{"formula": "orthorhombic MoIrSi", "sg": "Pnma", "xc": "PET-OMat-S (machine-learned potential)", "remark": "without LO-TO splitting", "ω_max(Γ) [cm-1]": 445}
{"formula": "monoclinic La₄SnPbO₁₀", "sg": "P2/m", "case": "under uniaxial strain of +4.5% in the [010] direction", "xc": "HSE06", "longest center-to-vertex distance in the Sn coordination polyhedron [Å]": 2.212, "average lateral strain [%]": -1.511}
{"formula": "tetragonal Ba₂IrO₄", "sg": "I4/mmm", "case": "(001) plane strained biaxially by +2%", "xc": "r²SCAN", "relative change in the (001) interplanar spacing [%]": -1.201}
{"formula": "orthorhombic Sr₂IrPtGa₄", "sg": "Amm2", "case": "(001) plane strained biaxially by -0.75%", "xc": "PET-MAD-S 1.6 (machine-learned potential)", "atomic volume [Å^3/atom]": 22}
{"formula": "hexagonal Ti₄InPbN₂", "sg": "P-6m2", "xc": "r²SCAN", "atomic volume [Å^3/atom]": 15}
{"formula": "MgP2O6", "sg": "P-31m", "xc": "MACE-MPA-0 (machine-learned potential)", "modulus of rigidity (Hill average) [GPa]": 104.6, "Hill-averaged Young's modulus [GPa]": 258.7, "C11 [GPa]": 436.2, "C12 [GPa]": 123.2, "C13 [GPa]": 44.62, "C33 [GPa]": 252.6}
{"formula": "orthorhombic Ba₂CdS₃", "sg": "Pnma", "xc": "HSE06", "electron effective mass [m_0]": 0.43}
{"formula": "tetragonal Mn₂GeSe₄", "sg": "I-42m", "case": "under uniaxial strain of -2.4% in the [001] direction", "xc": "HSE06", "calculated energy band gap [eV]": 2.1}
{"formula": "trigonal Cd₆Zn₂Se₅Te₃", "sg": "P3m1", "xc": "PET-MAD-S 1.6 (machine-learned potential)", "atomic volume [Å^3/atom]": 30}
{"formula": "C14N2H6SeO", "sg": "P1", "xc": "HSE06+D3(BJ)", "ΔHf [eV/atom]": 0.0}
{"formula": "hexagonal Cs₄RbKSb₂", "sg": "P-6m2", "xc": "r²SCAN", "electron effective mass [m_0]": 0.20}
{"formula": "Ba3Zn2Sn4", "sg": "C2/m", "case": "+1% biaxial strain in the (001) plane", "xc": "r²SCAN", "length of lattice vector a [Å]": 13.25, "b-axis lattice constant [Å]": 4.768, "length of lattice vector c [Å]": 9.560, "ρ [g/cc]": 5.626, "average nearest-neighbor distance [Å]": 2.974, "shortest Sn–X distance (X in the first shell) [Å]": 2.654}